compound, space group, case, method, Cu–H distance in the lowest-energy configuration found [angstrom]
Ru, P6_3/mmc, "Cu_Ru + H_i defect complex, supercell size: 96 sites", r²SCAN, 1.89